Computed values

[HSE06 with spin–orbit coupling] interface of GaSb0.3125As0.6875 with AlSb0.0625As0.9375, strained to AlAs0.75Sb0.25 (001): electron barrier from GaSb0.3125As0.6875 into AlSb0.0625As0.9375 = 0.169 eV, hole barrier from GaSb0.3125As0.6875 into AlSb0.0625As0.9375 = 0.727 eV, calculated band gap E_g of GaSb0.3125As0.6875 = 0.821 eV, calculated band gap E_g of AlSb0.0625As0.9375 = 1.72 eV
[r2SCAN+rVV10 with HSE06 band edges] tetragonal Ti4O5(100) contact on tetragonal PbTiO3(100) (remark: this method failed a lab check: a barrier's change between two metals on one substrate): electron Schottky barrier = 0.194 eV, hole Schottky barrier = 2.66 eV
[r2SCAN+rVV10 with HSE06 band edges] WSeTe/MoSeS heterobilayer (remark: this method failed a lab check: barrier for holes): hole barrier from MoSeS into WSeTe = -1.53 eV
[r2SCAN+rVV10] half-Heusler VFeSb(110) on top of tetragonal CuGaSe2(110): interface separation energy = 2.03 J m⁻², shortest interatomic distance across the interface = 2.35 Å, interfacial dipole energy = 0.0990 eV
[HSE06 with spin–orbit coupling] interface of In0.4375Al0.5625As0.875P0.125 with InP, strained to InP (001): electron barrier from In0.4375Al0.5625As0.875P0.125 into InP = -0.353 eV, hole barrier from In0.4375Al0.5625As0.875P0.125 into InP = 0.141 eV, calculated band gap E_g of In0.4375Al0.5625As0.875P0.125 = 1.60 eV, calculated band gap E_g of InP = 1.38 eV
[r2SCAN+rVV10] cubic TiN(100) on top of cubic TiPtSn(110) (remark: this method failed a lab check: work of separation): interface separation energy = 1.79 J m⁻²
[r2SCAN+rVV10] HfSe2/PtTeSe heterobilayer: binding energy between the layers = 14.3 meV Å⁻², interlayer distance = 3.38 Å, interface dipole potential step = -0.0252 eV
[r2SCAN+rVV10] cubic Na2S(110) on top of spinel Mg2GeO4(110): interface separation energy = 1.29 J m⁻², shortest interatomic distance across the interface = 2.18 Å, interfacial dipole energy = -0.668 eV